DFT results

La2Pt3SnSi4 (space group P-4m2, no. 115); r²SCAN; reflectance (450 nm) 47 %; reflectance (550 nm) 50 %; reflectance (633 nm) 47 %; reflectance (650 nm) 48 %
Y6Te2Se (space group C2/m); r²SCAN+rVV10; reflectance (450 nm) 38 %; reflectance (550 nm) 46 %; reflectance (633 nm) 49 %; reflectance (650 nm) 49 %
ScZnGaGe (space group Pmmm, no. 47); r²SCAN; reflectance (450 nm) 65 %; reflectance (550 nm) 66 %; reflectance (633 nm) 67 %; reflectance (650 nm) 67 %
TiNiH3 (space group Cmcm, no. 63); r²SCAN; reflectance (450 nm) 40 %; reflectance (550 nm) 49 %; reflectance (633 nm) 50 %; reflectance (650 nm) 49 %
WCr4Ru (space group F-43m); r²SCAN; reflectance (450 nm) 58 %; reflectance (550 nm) 67 %; reflectance (633 nm) 70 %; reflectance (650 nm) 70 %
LaNi2Sb2 (space group C2/m); r²SCAN; reflectance (450 nm) 42 %; reflectance (550 nm) 45 %; reflectance (633 nm) 49 %; reflectance (650 nm) 50 %
La4Mg3Co (space group P4/mmm, no. 123); r²SCAN; reflectance (450 nm) 57 %; reflectance (550 nm) 56 %; reflectance (633 nm) 58 %; reflectance (650 nm) 58 %
LaSc3Al8 (space group R3m, no. 160); r²SCAN; reflectance (450 nm) 55 %; reflectance (550 nm) 62 %; reflectance (633 nm) 63 %; reflectance (650 nm) 63 %
Ca2Rh3CuSn4 (space group P-4m2, no. 115); r²SCAN; reflectance (450 nm) 43 %; reflectance (550 nm) 56 %; reflectance (633 nm) 59 %; reflectance (650 nm) 62 %
Ca2Rh4Sn3Sb (space group P-4m2, no. 115); r²SCAN; reflectance (450 nm) 41 %; reflectance (550 nm) 52 %; reflectance (633 nm) 62 %; reflectance (650 nm) 63 %
MgIrCuGa (space group F-43m); r²SCAN; reflectance (450 nm) 41 %; reflectance (550 nm) 50 %; reflectance (633 nm) 66 %; reflectance (650 nm) 67 %
Ti5Ir4Zn (space group P4/mmm, no. 123); r²SCAN; reflectance (450 nm) 48 %; reflectance (550 nm) 46 %; reflectance (633 nm) 47 %; reflectance (650 nm) 47 %
Cs2HgF (space group C2/m); r²SCAN+rVV10; reflectance (450 nm) 11 %; reflectance (550 nm) 10 %; reflectance (633 nm) 26 %; reflectance (650 nm) 28 %
SrHfSb2 (space group R-3m, no. 166); r²SCAN+rVV10; reflectance (450 nm) 32 %; reflectance (550 nm) 32 %; reflectance (633 nm) 47 %; reflectance (650 nm) 48 %
Ti2CTe2 (space group P-3m1, no. 164); r²SCAN+rVV10; reflectance (450 nm) 43 %; reflectance (550 nm) 45 %; reflectance (633 nm) 43 %; reflectance (650 nm) 41 %
CrNi2Pd (space group P4/mmm); r²SCAN; reflectance (450 nm) 51 %; reflectance (550 nm) 59 %; reflectance (633 nm) 63 %; reflectance (650 nm) 64 %
YPd6In5 (space group Cmmm); r²SCAN; reflectance (450 nm) 49 %; reflectance (550 nm) 52 %; reflectance (633 nm) 56 %; reflectance (650 nm) 57 %
RhZn5 (space group Immm, no. 71); r²SCAN; reflectance (450 nm) 51 %; reflectance (550 nm) 48 %; reflectance (633 nm) 47 %; reflectance (650 nm) 47 %
CsZnSbTe3 (space group Cmcm, no. 63); r²SCAN+rVV10; reflectance (450 nm) 39 %; reflectance (550 nm) 45 %; reflectance (633 nm) 42 %; reflectance (650 nm) 41 %
Sr3Rh4Ge4 (space group I-43m, no. 217); r²SCAN; reflectance (450 nm) 48 %; reflectance (550 nm) 41 %; reflectance (633 nm) 48 %; reflectance (650 nm) 48 %
Y2RhIrGa (space group Imm2, no. 44); r²SCAN; reflectance (450 nm) 45 %; reflectance (550 nm) 42 %; reflectance (633 nm) 50 %; reflectance (650 nm) 51 %
NbPt2 (space group Immm, no. 71); r²SCAN; reflectance (450 nm) 54 %; reflectance (550 nm) 53 %; reflectance (633 nm) 57 %; reflectance (650 nm) 58 %
Ag3Ga7 (space group C2/m); r²SCAN; reflectance (450 nm) 83 %; reflectance (550 nm) 84 %; reflectance (633 nm) 83 %; reflectance (650 nm) 83 %
Ni2Ru2Rh (space group C2/m); r²SCAN; reflectance (450 nm) 75 %; reflectance (550 nm) 77 %; reflectance (633 nm) 78 %; reflectance (650 nm) 79 %